[r²SCAN+rVV10] Li-Rh-Pb compound Li2RhPb in F-43m, cubic, (210) surface: surface energy = 1.16 J/m2
[DFT (r2SCAN)] Mg3(BO3)F3 in P63/m, hexagonal: density = 3.02 g/cm³, energy above competing phases = -21 meV/atom, cohesive energy = 5.59 eV/atom [observed: density 2.96 g/cm³ (nocerine)]
[DFT (r2SCAN)] MgTaB4 in P6/mmm: density = 7.35 g/cm³, energy above competing phases = 36 meV/atom, cohesive energy = 6.25 eV/atom, states at Fermi level = 0.28 per eV per atom
[DFT (PBEsol)] Pd overlayer separated from the (110) face of GaP by 3 silicon planes: log10 of the density of mid-gap states = 13.77 per eV and cm², work of separation = 2.76 J/m²
[DFT (r2SCAN)] bismuth mercury hafnium nitride BiHg2Hf4N3 in P-6m2, hexagonal: density = 13.66 g/cm³, energy above competing phases = 142 meV/atom, cohesive energy = 5.36 eV/atom, states at Fermi level = 0.34 per eV per atom
[DFT (r2SCAN)] C15 LaRu2(111): work function = 2.38 eV
[DFT (r2SCAN)] La2NiIr in Fm-3m: magnetic moment = 0.00 μB/atom
[hybrid DFT (HSE06)] sodium lanthanum sulfide NaLaS2 in C2, monoclinic: calculated least direct gap = 3.33 eV
[DFT (r2SCAN)] Rb2Li2SiO4 in P-1, triclinic: density = 3.40 g/cm³, cohesive energy = 4.63 eV/atom
[r²SCAN+rVV10, against HSE06's band edges] BiSb3Se6 in Pmn21, orthorhombic, H at an interstitial site (H_i): defect's donor level, below the conduction-band bottom = 0.53 eV, interstitial hydrogen's acceptor level above the valence-band top = 0.78 eV, defect's deepest level, from the nearer band edge = 0.53 eV
[r²SCAN+rVV10] 1T-Gd2CCl2: calculated least direct gap = 1.02 eV
[hybrid DFT (HSE06)] strontium oxide SrO2 in I4/mmm, tetragonal: calculated band gap = 4.68 eV